First-principles data

With DD-RSH-CAM, we obtain for a Pt<sub>Al</sub> center in Ga<sub>7</sub>AlAs<sub>8</sub> (F-43m) (alloy with ordered site occupancies) a shortest Pt–As bond length, q = -2 of 2.41 Å and an off-center displacement of Pt (charge state -2) of 0.10 Å. Calculations on a Pt<sub>Al</sub> center in Al<sub>4</sub>Sb<sub>3</sub>As (P-43m) (alloy with ordered site occupancies) with r2SCAN+rVV10 yield a shortest Pt–As bond length, q = 0 of 2.44 Å and an off-center displacement of Pt (charge state 0) of 0.23 Å.